Calculated properties

At the r²SCAN level, Ni2YO4 [I41/a] (remark: the magnetic order is undecided) shows a magnetic moment per atom of 0.1 μB per atom. At the r²SCAN level, KB4F13 [P1] shows a calculated density of 2.28 g/cm³ and a decomposition energy ΔE_d (compound minus competing phases) of -1 meV atom⁻¹.